First-principles data

Calculations on BAs [P63/mmc, hexagonal] with LDA yield a lowest optical phonon at the zone centre (negative if imaginary) of 23.00 cm⁻¹.
Calculations on NbWS4 [P-6m2, hexagonal] (+1% (0001) biaxial strain, out-of-plane dimension fixed) with GFN1-xTB (tight binding) yield a lowest optical phonon at the zone centre (negative if imaginary) of 13.88 cm⁻¹.
With PET-OMat-S (machine-learned potential), we obtain for CsTiSSe [Pmm2] a lowest optical phonon at the zone centre (negative if imaginary) of 40.50 cm⁻¹.
With PBEsol, we obtain for gamma-TiAl [P4/mmm, tetragonal] a lowest optical phonon at the zone centre (negative if imaginary) of 271.5 cm⁻¹.
With MACE-MPA-0 (machine-learned potential), we obtain for Pb3HfZrNbO9 [P3m1, trigonal] a lowest optical phonon at the zone centre (negative if imaginary) of 18.91 cm⁻¹.
With revPBE+D3(BJ), we obtain for trigonal Te [P3121] (+1.5% biaxial strain in the (10-10) plane) a lowest optical phonon at the zone centre (negative if imaginary) of 74.77 cm⁻¹.
With PBEsol, we obtain for In2PAs [P3m1] a lowest optical phonon at the zone centre (negative if imaginary) of 44.53 cm⁻¹.
With PBEsol, we obtain for Na2CoAlO4 [C2/m, monoclinic] a lowest optical phonon at the zone centre (negative if imaginary) of 192.9 cm⁻¹.